Crystal & Symmetry & Method & Second-order elastic constant C$_{13}$ [GPa] & Second-order elastic constant C$_{33}$ [GPa] & Second-order elastic constant C$_{44}$ [GPa] & Drude plasma energy ħω_p averaged over directions [eV] & Intraband plasma energy for polarisation parallel to the basal plane [eV] & Drude plasma energy ħω_p along the c axis [eV] \\
\hline
tetragonal RhZn$_2$Al & I$\bar{4}$m2, #119 & PBEsol & 103.4 & 243.8 & 85.37 & 5.027 & 5.347 & 4.316 \\